Simulation summary

harmonic transition-state theory on r2SCAN+rVV10//rev-vdW-DF2 run on elementary step CH2C* → CH2* + C* on RuAl(110) with mixed Al/Ru termination (remark: the same calculation in rev-vdW-DF2 missed its lab check on barriers; the slab's lower magnetic state isn't used) finished: log10 of the rate constant of the forward reaction in s⁻¹ at 200 °C = -4.2, log10 of the rate constant of the forward reaction in s⁻¹ at 300 °C = -1.3, log10 of the rate constant of the forward reaction in s⁻¹ at 400 °C = 0.8, log10 of the reverse reaction rate per site in s⁻¹ at unit coverages and 300 °C = -1.8
harmonic transition-state theory on rev-vdW-DF2 run on Rh(100) surface reaction between an adsorbed hfac ligand and HCOOH* that produces H(hfac)* and HCOO*, Hhfac: hexafluoroacetylacetone (enol), hfac: hexafluoroacetylacetonate (remark: this method missed its lab check on barriers; a lower minimum lies just before the saddle) finished: base-10 logarithm of the per-site forward rate constant in s⁻¹ at 200 °C and unit coverages = 13.0, base-10 logarithm of the per-site forward rate constant in s⁻¹ at 300 °C and unit coverages = 13.1, base-10 logarithm of the per-site forward rate constant in s⁻¹ at 400 °C and unit coverages = 13.1
harmonic transition-state theory on optB88-vdW//rev-vdW-DF2 run on the reaction CN* → C* + N* on Al-terminated Ni2Al3(10-11) (remark: the same calculation in rev-vdW-DF2 missed its lab check on barriers) finished: log10 of the rate constant of the forward reaction in s⁻¹ at 200 °C = -5.2, log10 of the rate constant of the forward reaction in s⁻¹ at 300 °C = -2.0, log10 of the rate constant of the forward reaction in s⁻¹ at 400 °C = 0.2, log10 of the reverse reaction rate per site in s⁻¹ at unit coverages and 300 °C = -18.8
harmonic transition-state theory on optB88-vdW//rev-vdW-DF2 run on step MoOCl3* + Si* → MoOCl2* + SiCl* on Mo(110) with a preadsorbed Si coverage of 10.7 nm⁻², slab cell with a surface area of 1.12 nm² (remark: the same calculation in rev-vdW-DF2 missed its lab check on clean surfaces' barriers; the surface itself rearranges; an adsorbed state may be short-lived; may be too fast, as any rise to the separated fragments isn't counted) finished: base-10 logarithm of the per-site forward rate constant in s⁻¹ at 200 °C and unit coverages = 9.9, base-10 logarithm of the per-site forward rate constant in s⁻¹ at 300 °C and unit coverages = 10.3, base-10 logarithm of the per-site forward rate constant in s⁻¹ at 400 °C and unit coverages = 10.7